| compound | case | theory | remark | energy of the adsorbed products relative to the separated reactants [eV] |
|---|---|---|---|---|
| bare ruthenium(0001) | reaction RuO4 → RuO3* + O* at a full inhibitor layer of acetic acid (bound by AcOH → C2H3O2* + ½ H2; 7.6 per nm²), simulation cell cross-section 1.57 nm² | r2SCAN+rVV10 | not checked against measurements; the inhibitors move aside, over an unknown barrier | -0.30 |